Crystal & Space group & Case & Method & Remark & Result \\
\hline
single NO molecule on suspended graphene with a one-ring hexavacancy whose 6 edge carbons are substituted by oxygen & - & in its physisorption well on the way out & r²SCAN+rVV10 & - & maximum displacement of the membrane atoms 0.00 angstrom; total m_spin 1 μB \\
HfZrO4 & Pc & W on Hf's site, polar orthorhombic phase, Hf and Zr in alternate (001) planes, charge +1, spin 1/2, about C1 symmetry, nucleus: O with 1 W at 1.93 Å, 1 Hf at 2.23 Å and 1 Zr at 2.24 Å, 1.93 Å from the atom with the most spin & PBEsol on HSE06 geometries & - & ¹⁷O A_iso 1.97 MHz; axial component of the ¹⁷O hyperfine tensor, (A∥ − A_iso)/2 -8.73 MHz; eQV_zz/h at the ¹⁷O nucleus 3.53 MHz; net spin within the atom's Voronoi cell 0.065 electrons \\
Si0.5Ge0.5(100)-(2×1) with one H on each dimer atom, then H replaced by F at 0.8 per nm² & - & recoil ejection of SiF from the surface, collective outward-normal kick to SiF, 2 Si-Si and 1 Si-Ge surface bonds, Si 1.57 Å below the highest atom, 1.22 nm² cell, 0 K & r²SCAN molecular dynamics & not checked against measurements & estimated outward kinetic energy E_k retained by SiF after ejection by a recoil of 8.598 eV 0.74 eV \\
alpha-cristobalite SiO2 (101) surface, single silanol coverage 4.9 /nm² & - & reaction O-Mn(C5H5)* + H2O + H2O → O-Mn(OH)* + CpH + H2O (co-reactant's ligand exchange; following O-H* + MnCp2 → O-Mn(C5H5)* + CpH; the grafted Mn is bonded to one O and one OH of the surface), cell cross-section 1.63 nm² parallel to the surface & r²SCAN+rVV10 & this method missed its lab check on barriers; a higher saddle may lie on the way; a second program differs on some of this step's energies; the reference surface isn't in its lowest form; the reference surface relaxed to a lower form & surface reaction barrier from the adsorbed reactant, E_act 1.28 eV; TS energy vs. separated reactants -0.50 eV; activation energy of the reverse reaction starting from the adsorbed products 0.59 eV; E_a,overall incl. desorption (largest energy increase from any state to a later one) 1.92 eV \\